Ba2Rh2Si [C2/c]
functional: DFT (r2SCAN)
⟨ε<sub>2</sub>^inter⟩ (800–2500 nm): 24

Nb2NiSe4S2 [C2/m]
functional: r2SCAN+rVV10
⟨ε<sub>2</sub>^inter⟩ (800–2500 nm): 6.4

Sr<sub>2</sub>ScPt<sub>3</sub>As<sub>4</sub> [P-4m2]
functional: DFT (r2SCAN)
⟨ε<sub>2</sub>^inter⟩ (800–2500 nm): 21

CaCo<sub>2</sub>SiC [Cmcm]
functional: DFT (r2SCAN)
⟨ε<sub>2</sub>^inter⟩ (800–2500 nm): 23

NaCePdSe<sub>3</sub> [P2<sub>1</sub>/m]
functional: r2SCAN+rVV10
⟨ε<sub>2</sub>^inter⟩ (800–2500 nm): 6.9

HfAu<sub>2</sub> [I4/mmm]
functional: DFT (r2SCAN)
⟨ε<sub>2</sub>^inter⟩ (800–2500 nm): 22

Nb<sub>5</sub>MoSb<sub>2</sub> [P-4m2]
functional: DFT (r2SCAN)
⟨ε<sub>2</sub>^inter⟩ (800–2500 nm): 46

Nb<sub>2</sub>AuSn [I4/mmm]
functional: DFT (r2SCAN)
⟨ε<sub>2</sub>^inter⟩ (800–2500 nm): 33

LaYBiAs [R3m]
functional: r2SCAN+rVV10
⟨ε<sub>2</sub>^inter⟩ (800–2500 nm): 10

HfZn<sub>2</sub>Al<sub>3</sub> [Cmmm]
functional: DFT (r2SCAN)
⟨ε<sub>2</sub>^inter⟩ (800–2500 nm): 26

Pd2PtAu9 [P4/mmm]
functional: DFT (r2SCAN)
⟨ε<sub>2</sub>^inter⟩ (800–2500 nm): 13

Ti<sub>3</sub>Ir<sub>2</sub>Sn<sub>3</sub> [P-62m]
functional: DFT (r2SCAN)
⟨ε<sub>2</sub>^inter⟩ (800–2500 nm): 37